First-principles data

methylated amorphous SiO2 (a model of SiOCH), with 2.8 Si-CH3 and 1.4 OH per nm², FC6H4NH2 adsorbed, 1.45 nm² cell / HSE06-D3(BJ)//r²SCAN+rVV10 (remark: not checked against measurements; one patch of a glass that a learned potential made; the slab may have a lower form) / adsorption energy of the intact molecule, negative when bound -1.05 eV